Calculated properties

crystal  system  theory  remark  interatomic force constant along the bond axis, from the Cartesian Hessian [eV/Å²]
Rh(111) (clean)  band of the antisymmetric Hf-Cl stretch of Cl bonded to Hf and Rh (one mode per cell) at the reacting site after the step HfCl4 → HfCl3* + Cl*, supercell cross-section 1.0 nm²  r2SCAN+rVV10  noisy force constants; the product may have lower forms  9.8